Task: estimate the PET-MAD-S 1.6 (machine-learned potential) result for ZrCuSi2 (P4/nmm, tetragonal) ((001)-plane biaxial strain: -3%, cell clamped out of plane).
Answer: energy difference ΔE with respect to the unstrained lattice 29.27 meV per atom and mean in-plane stress (negative in compression) -10.99 GPa